First-principles data

Pb4SnSe4Te (R-3m)
functional: PET-MAD-S 1.6 (machine-learned potential)
B0: 45 GPa

ZrSn2S6 (P-31m)
functional: PET-OMAD-S+D3(BJ) (machine-learned potential)
B0: 39 GPa

HfZrTi2N4 (R-3m)
functional: PET-OMat-S (machine-learned potential)
B0: 249 GPa

Ag3Cu2Al3 (R3m)
functional: PET-MAD-S 1.6 (machine-learned potential)
B0: 98 GPa

MgYPd5P2 (P4/mmm)
functional: DFT-PBEsol
B0: 152 GPa

SrPo (Fm-3m)
functional: PET-MAD-S 1.6 (machine-learned potential)
B0: 33 GPa

Ca3Ag3AsSb2 (P-62m)
functional: DFT-PBEsol
B0: 62 GPa

CaPd2GeSi (I4mm)
functional: DFT-PBEsol
B0: 107 GPa

Mg4ScZn5 (P4/mmm)
functional: MACE-MPA-0 (machine-learned potential)
B0: 46 GPa

HfBi3 (Cmcm)
functional: PET-OMat-S (machine-learned potential)
B0: 55 GPa

Ba3CaO4 (Pm-3m)
functional: DFT-HSE06
B0: 83 GPa

MgLa2Zn3 (P4/mmm)
functional: DFT-r2SCAN
B0: 46 GPa

Zr3TiAu4In8 (I4/mmm)
functional: SevenNet-0 (machine-learned potential)
B0: 88 GPa

VMoNi8 (P4/m)
functional: DFT-HSE06
B0: 237 GPa

CaTa3O8 (Cm)
functional: MACE-MPA-0 (machine-learned potential)
B0: 126 GPa

Ti5Cu3 (Im-3m)
functional: EAM (force field)
B0: 106 GPa

La4Fe3CoSn4N4 (I-42m)
functional: MACE-MPA-0 (machine-learned potential)
B0: 88 GPa

Fe4PtPd (F-43m)
functional: DFT-PBEsol
B0: 214 GPa

La2Cu2AlGa5 (Amm2)
functional: DFT-r2SCAN
B0: 85 GPa

Mg4Pd6SnPb (C2/m)
functional: PET-OMAD-S (machine-learned potential)
B0: 106 GPa

Ti6MoWSi8 (Cmmm)
functional: MACE-MPA-0 (machine-learned potential)
B0: 170 GPa

SnNi2Se2S (C2/m)
functional: DFT-r2SCAN
B0: 64 GPa

Nb5CrMn4 (P4/mmm)
functional: PET-OMat-S (machine-learned potential)
B0: 205 GPa

Zr8Cu (I4/mmm)
functional: DFT-PBEsol
B0: 98 GPa

HfRuCoAl (Imm2)
functional: DFT-PBEsol
B0: 204 GPa

LaPdAuAg (R3m)
functional: DFT-PBEsol
B0: 87 GPa

Hf2IrAl3 (P63/mmc)
functional: DFT-PBEsol
B0: 162 GPa

HfMoN2 (P-6m2)
functional: DFT-PBEsol
B0: 313 GPa

Y2HfZrZn12 (P-6m2)
functional: PET-OMat-S (machine-learned potential)
B0: 84 GPa

Ba3Sr3Sn2Te8 (Pm)
functional: PET-OMAD-S (machine-learned potential)
B0: 32 GPa

ZrAuAl (F-43m)
functional: N12
B0: 125 GPa

Sc3RuCoAl2Ga2 (Pm)
functional: MACE-MPA-0 (machine-learned potential)
B0: 106 GPa